r2SCAN on HSE06 geometries predicts that a Ni$_{\mathrm{Mg}}$ center in MgO (charge 0, spin 1, about Oh symmetry, nucleus: Mg with 6 O at 2.10 Å, 4.21 Å from the atom with the most spin, mean of 6 alike) (remark: the isotropic part lacks core polarization) has a ²⁵Mg isotropic hyperfine coupling constant of -0.96 MHz and a ²⁵Mg axial hyperfine parameter b (A∥ = a + 2b) of -0.16 MHz. PBEsol on HSE06 geometries gives the (H$_{\mathrm{i}}$ + Mg$_{\mathrm{Hf}}$) complex in o-HfO$_2$ (Pca2$_1$) (charge 0, spin 1/2, about C1 symmetry, nucleus: Mg with 7 O at 2.05 to 2.41 Å and 1 H at 2.16 Å, part of the defect, 2.1 Å from the atom with the most spin) (remark: this charge is never the stable one; the electron may be partly the host's own; the isotropic part lacks core polarization) a ²⁵Mg isotropic hyperfine coupling constant of 2.65 MHz and a ²⁵Mg axial hyperfine parameter b (A∥ = a + 2b) of -0.16 MHz. PBEsol on HSE06 geometries predicts that the (Zr$_{\mathrm{Al}}$ + Mg$_{\mathrm{Al}}$) complex in AlN (charge +1, spin 1/2, about Cs symmetry, nucleus: Mg with 4 N at 1.99 to 2.18 Å, part of the defect, 2.18 Å from the atom with the most spin) (remark: the isotropic part lacks core polarization) has a ²⁵Mg isotropic hyperfine coupling constant of 3.76 MHz and a ²⁵Mg axial hyperfine parameter b (A∥ = a + 2b) of -1.42 MHz.